Computed values

Sr5Ti2N6 (C2/c) by r2SCAN+rVV10 -> rigidity modulus 31 GPa, Young's modulus E 82 GPa